Simulation summary

Formula & Symmetry & Case & Theory & Remark & Result \\
\hline
Zr4NbCN4 & R3m & +3.6% biaxial strain in the (0001) plane & r²SCAN & - & energy difference ΔE with respect to the unstrained lattice 45.98 meV/atom; average in-plane stress (tensile positive) 16.36 GPa \\
NiPt₂Co₃Pd₂ & #119 & biaxially strained by -0.75% in the (100) plane & EAM (force field) & - & energy difference ΔE with respect to the unstrained lattice 0.916 meV/atom; average in-plane stress (tensile positive) -1.534 GPa \\
Ti₅ZrS₈ & #65 & ε_[001] = +3%, uniaxial & PBEsol & doubtful & energy difference ΔE with respect to the unstrained lattice 6.253 meV/atom \\
SnGe₂C₃Si₂ & #1 & biaxially strained by -1.2% in the (001) plane & r²SCAN & - & energy difference ΔE with respect to the unstrained lattice 3.654 meV/atom; average in-plane stress (tensile positive) -3.376 GPa \\
Al₄Co₄NbTaTi₂ & #8 & +3% (001) biaxial strain, out-of-plane dimension fixed & PET-OMat-S (machine-learned potential) & - & energy difference ΔE with respect to the unstrained lattice 25.88 meV/atom; average in-plane stress (tensile positive) 9.201 GPa \\
In₅CN₄ & #87 & +2.25% (110) biaxial strain, out-of-plane dimension fixed & CHGNet 0.3.0 (machine-learned potential) & - & energy difference ΔE with respect to the unstrained lattice 6.511 meV/atom; average in-plane stress (tensile positive) 2.349 GPa \\
InGa7Te2Se6 & P3m1 & +2.4% biaxial strain in the (0001) plane & r2SCAN+D3(BJ) & - & energy difference ΔE with respect to the unstrained lattice 9.458 meV/atom; average in-plane stress (tensile positive) 2.389 GPa \\
U4Ir4TlIn & P4/m & +0.75% biaxial strain in the (001) plane & r²SCAN & doubtful & energy difference ΔE with respect to the unstrained lattice 1.076 meV/atom; average in-plane stress (tensile positive) 1.171 GPa \\
Al₅InAs₃P₃ & #156 & ε_[112̄0] = -0.75%, uniaxial & SevenNet-l3i5 (machine-learned potential) & - & energy difference ΔE with respect to the unstrained lattice 0.360 meV/atom; σ_uniaxial (tensile > 0) -0.673 GPa \\
InGa3BP5 & R3m & -1.5% biaxial strain in the (11-20) plane & GFN1-xTB (tight binding) & - & energy difference ΔE with respect to the unstrained lattice 4.348 meV/atom; average in-plane stress (tensile positive) -2.254 GPa \\
Sb2Se2Te & R-3m & -1% uniaxial strain along [11-20] & rVV10 & - & energy difference ΔE with respect to the unstrained lattice 0.516 meV/atom; σ_uniaxial (tensile > 0) -0.557 GPa \\
PbPd₂Sc₂ & #127 & biaxially strained by -1.5% in the (110) plane & HSE06 & - & energy difference ΔE with respect to the unstrained lattice 4.211 meV/atom; average in-plane stress (tensile positive) -2.464 GPa \\